Simulation summary

atomic P adsorbed on Co/Si-terminated CoSi2(110) | rev-vdW-DF2 | net Bader charge on the adsorbate: -0.78 e | work function change on adsorption (one adsorbate per 1.21 nm²): -0.02 eV | highest harmonic wavenumber of the adsorbate: 344 cm-1
removal of one chlorine atom from an isolated SiCl2(OH2) molecule to leave SiCl(OH2) | r²SCAN-D4//ωB97X-D3(BJ) (remark: not checked against measurements) | bond dissociation energy at 0 K: 4.42 eV